TiPd2 intermetallic (space group I4/mmm), (001)-oriented surface, 4.3 Å film; r²SCAN; vacuum work function 4.8 eV